Simulation summary

At the ωB97X-D3(BJ) level, gaseous Mo(vtms)(CO)4⁺ (doublet, cation of: tetracarbonyl(vinyltrimethylsilane)molybdenum) (remark: a structure keeps a stray imaginary mode) shows a lowest Hirshfeld ligand spin population ρ_s(CO) of 0.01 and a highest CO ligand spin population (Hirshfeld) of 0.11.